Computed values

PBEsol run on Co6 Cu1 Ti5 in Immm, No. 71, uniaxial strain ε = +3% along [001] finished: density of states within about 0.4 eV of the Fermi level = 0.946 states/eV per atom, energy relative to the unstrained cell = 3.817 meV/atom, uniaxial stress, positive in tension = 2.884 GPa
PBEsol run on Fe5GaZn2 in P4/mmm finished: density of states within about 0.4 eV of the Fermi level = 0.642 states/eV per atom, spin polarisation near the Fermi level = -41.49 %, largest spin moment on one atom = 2.259 μB
PBEsol run on N5 O1 Ta6 in I4/mmm, No. 139 finished: density of states within about 0.4 eV of the Fermi level = 0.561 states/eV per atom
PBEsol+SOC run on Co2 In3 Ni1 in I4/mmm, No. 139, I4/mmm configuration, 56% heteroatomic pairs finished: density of states within about 0.4 eV of the Fermi level = 0.720 states/eV per atom, largest spin moment on one atom = 0.663 μB, largest orbital moment on one atom, in size = 0.058 μB, energy relative to the P4/mmm order = 2.852 meV/atom